crystal & space group & case & functional & remark & energy of formation [eV] \\
\hline
trigonal Ag$_{2}$In$_{3}$ & P$\bar{3}$m1, no. 164 & neutral native In interstitial, indium-rich, 30 atoms/cell & GGA-PBEsol & doubtful: the cells may differ in a second way, such as a distortion that only some of them made, so their differences needn't come from the stated change & 0.26 \\
orthorhombic Ti$_{2}$HfCN$_{2}$ & Imm2, no. 44 & neutral vacancy on the N sublattice (site 2 of 2), 30-atom supercell, referenced to the pure elements & PET-OMat-S (machine-learned potential) & - & 2.76 \\
cubic Li$_{3}$TlTe$_{3}$ & Pm$\bar{3}$m, no. 221 & neutral vacancy on the Te sublattice, 28-atom supercell, referenced to the pure elements & DFT-LDA & doubtful: it includes the strain energy of another functional's geometry & -0.16 \\
MnP-type PdSi & Pnma & neutral Si vacancy, 32-atom cell, Si-rich & GGA-PBEsol & - & 1.13 \\